Calculated properties

According to HSE06, a Mg7In2(10-10) slab (space group P-31m, trigonal) (9.5 Å film) has a computed band-gap energy of 0.0 eV.
According to HISS, a Ti2Co2In(101) slab (space group P4/mbm, tetragonal) (10.7 Å film) (remark: doubtful: it includes the strain energy of another functional's geometry) has a surface energy σ of 2.2 J m-2.